DFT results

cation-codoped polar orthorhombic Hf$_{0.5}$Zr$_{0.5}$O$_{2}$ containing In (12.5% of cation sites) and Nb (12.5% of cation sites), stress-free cell, one SQS of composition Hf$_{12}$Zr$_{12}$In$_{4}$Nb$_{4}$O$_{64}$, uniform +P to -P reversal, polar ↔ spacer layers by DFT (PBEsol) (remark: not checked against measurements) → energy of the polarization-reversed state with respect to the starting state, for a fixed dopant arrangement -0.5 meV per formula unit, spontaneous polarization P$_{s}$ (half the switched charge along c) 53.7 μC/cm2
SO$_{2}$-adsorbed α-quartz SiO$_{2}$ (0001) surface, 9.7 geminal silanol groups/nm², coverage 0.70 × 10¹⁴ cm⁻², molecular state by RPBE-D3//r2SCAN+rVV10 (remark: the same calculation in r2SCAN+rVV10 missed its lab check) → E$_{slab}$+ads − E$_{slab}$ − E$_{ads}$,free -0.19 eV